gaseous InCl3(PH3) (name: trichloro(phosphine)indium) was studied in PBE0-D3(BJ)//ωB97X-D3(BJ) (remark: not checked against measurements; DFT may falsely share the charge between the ion's pieces), where its adiabatic ionization energy (the cation is in loosely held pieces) equals 9.51 eV. An O atom (bonded to 1 In and 3 Zn; 3.30 Å from the defect) at an O vacancy holding one H (charge +1; as H on metal; the missing O was bonded to 1 In and 3 Zn; nearest metals Zn at 1.9 Å, Zn at 2.0 Å, In at 2.0 Å, Zn at 2.8 Å and Zn at 3.3 Å) in amorphous form of InGaZnO$_4$ was studied in HSE06 on r2SCAN geometries (remark: such values missed their lab check; a learned potential made the glass; includes a lasting rearrangement of the glass; the sign means little, as η is near 1), where its quadrupole coupling C_Q of ¹⁷O equals -2.56 MHz. Within a collision-limit estimate on CCSD(T)//PBE0-D3(BJ), the gas-phase reaction Ru(CO)3 → Ru(CO)2 + CO (remark: not checked against measurements; a ground state's spin is unsure) is found to have a log10 of an upper bound on the high-pressure rate constant in s⁻¹ (200 °C) of 0.7, a log10 of an upper bound on the high-pressure rate constant in s⁻¹ (300 °C) of 3.6 and a log10 of an upper bound on the high-pressure rate constant in s⁻¹ (400 °C) of 5.6. Within ωB97M-V//r2SCAN+rVV10, the reaction MoO2Cl2 → MoO2Cl* + Cl* at a full inhibitor layer of butanethiol (bound by BuSH + OH* → C4H9S* + H2O; 3.3 per nm²), less one molecule per cell, on amorphous HfO$_2$ with 6.7 OH/nm² (1.19 nm² cell) (remark: not checked against measurements; from a constrained structure, not a true saddle; one patch of a glass that a learned potential made) is found to have a transition-state energy (relative to the separated reactants) of -1.05 eV, an activation barrier (from the adsorbed state) of 0.19 eV and a shift of the transition-state energy by the inhibitor (inhibited less uninhibited surface, each at its best site) of 0.55 eV.